Computed values

ScRuPdGa (100) (No. 216), outermost layer a half layer of RuPd, subsurface ScGa by r²SCAN -> E_surf 1.96 J m-2
MgGaO(BO3) (Pnma), (102) surface, ending in MgGa over MgGaO8 by r²SCAN -> E_surf 1.39 J m-2
CrP3O9 (P21/c), (001) surface, ending in O (out of 3 O) over CrO (out of CrO3), O, O, P, P, half a plane of O, O, O (out of CrO2), 2 O (out of 3 O) and P by r2SCAN+U -> E_surf 0.92 J m-2
Hf2Cr2C3 (001) (No. 12), outermost layer Cr, subsurface C by r²SCAN -> E_surf 1.90 J m-2
YGe (001) (No. 62), outermost layer Y, subsurface Ge by r²SCAN -> E_surf 1.07 J m-2
beta-TiFeH (101) (No. 51), outermost layer a half layer of H, subsurface Fe by r²SCAN -> E_surf 2.22 J m-2
C6H4AgN5 (122) (No. 2), outermost layer AgCN5H3, subsurface C5H by r2SCAN+rVV10 -> E_surf 0.16 J m-2
Sc2AsSe (0001) (No. 166), outermost layer a half layer of Se, subsurface Sc by r²SCAN -> E_surf 1.16 J m-2
Sb8Se3S9 (P-1), (01-1) surface, ending in 2 S over Se by r2SCAN+rVV10 -> E_surf 0.29 J m-2
Ag2VO(P2O7) (P21/c), (100) surface, ending in O (out of AgO) over Ag (out of AgO) and OP by r2SCAN+U -> E_surf 0.55 J m-2
CrO2 (100) (No. 62), outermost layer O, subsurface Cr by r²SCAN -> E_surf 0.95 J m-2
1T-VS2 (P-3m1), (10-12) surface, ending in S over V by r2SCAN+rVV10 -> E_surf 0.44 J m-2
LiAlCl4 (P21/c), (100) surface, ending in Cl over Cl and Al by r²SCAN -> E_surf 0.11 J m-2
In2TiO3 (Pnma), (100) surface, ending in O over O and In by r2SCAN+U -> E_surf 0.33 J m-2
La5Si3O (101) (No. 140), outermost layer a half layer of La, subsurface La and Si by r²SCAN -> E_surf 0.96 J m-2
rock salt LaBi (110), outermost layer LaBi, subsurface LaBi by r2SCAN+rVV10 -> E_surf 1.10 J m-2
MnP-type IrSi (100) (No. 62), outermost layer a half layer of Ir, subsurface Si by r²SCAN -> E_surf 2.75 J m-2
Cu(IO3)2 (103) (No. 11), outermost layer I, subsurface IO3 (out of Cu2I2O6), 2 O, I, O (out of 3 O), Cu2IO3 (out of Cu2I2O6), 2 O, O and I by r2SCAN+rVV10 -> E_surf 0.60 J m-2
Sr3Al2Ge2 (001) (No. 71), outermost layer Sr, subsurface Ge by r²SCAN -> E_surf 0.44 J m-2
Zr2Fe3Ge (0001) (No. 194), outermost layer a half layer of Ge, subsurface Zr by r²SCAN -> E_surf 2.25 J m-2
FeB2O4 (001) (No. 2), outermost layer O, subsurface B by r2SCAN+U -> E_surf 0.63 J m-2
BiCuPdS3 (100) (No. 19), outermost layer Bi, subsurface Cu, a half layer of S, Bi, 2 Pd, Cu and 6 S by r²SCAN -> E_surf 0.54 J m-2
C28H28Cu2I2N6S2 (01-1) (No. 2), outermost layer 2 H (out of C2H2), subsurface 2 C (out of C2H2) and C2H2 by r2SCAN+rVV10 -> E_surf 0.12 J m-2
NbCrP (001) (No. 62), outermost layer Nb, subsurface P by r²SCAN -> E_surf 2.60 J m-2